Formula, Space group, Functional, Result
Cu2BeCl4, I-42m, r2SCAN, "electronic permittivity 3.48; lowest optical vibration 60 cm⁻¹; highest vibration at Γ, with the longitudinal shift 567 cm⁻¹; frequency of Cu in step with its own copies 109 cm⁻¹"
ZnCuPd, P4mm, r2SCAN, net moment 0.00 μB per atom